Calculated properties

| Compound | Space group | System | Theory | Remark | Result | measured |
|---|---|---|---|---|---|---|
| cubic ordered Al0.25Ga0.75P | P-43m | - | SCAN | - | volume 20.5 Å³ per atom | - |
| NiSi2 | Fm-3m | - | PBE | doubtful: it includes the strain energy of another functional's geometry | energy of formation -0.31 eV per atom | formation enthalpy -94.2 kJ/mol, or -0.325 eV/atom (298 K) |
| ordered Hf0.5Zr0.5Sn2S6 | - | two-dimensional crystal | PBE | - | energy of mixing from HfSn2S6 and ZrSn2S6 as such sheets 0.091 meV/atom | - |
| Ru2Pt | Immm | (001) surface, 8.2 Å film | PBEsol | - | calculated band gap 0.00 eV | - |